Computed values

Calculations on rhombohedral Al2SnNi4Y in R-3m with MACE-MPA-0 (machine-learned potential) (remark: without LO-TO splitting) yield a top optical phonon of 315 cm-1.